First-principles data

* C [Fd3̄m], substitutional Au (AuC), charge q = +1, electron spin 1, symmetry ≈ C_3v: DFT-HSE06 net unpaired spin on all gold atoms combined 0.37 electrons, net unpaired spin on all carbon atoms combined 1.63 electrons
* diamond cubic Si [Fd-3m], Au on Si's site next to interstitial Na, charge -1, spin 1/2, about C1 symmetry: PBEsol on HSE06 geometries net unpaired spin on all gold atoms combined 0.15 electrons, net unpaired spin on all sodium atoms combined 0.01 electrons, net unpaired spin on all silicon atoms combined 0.83 electrons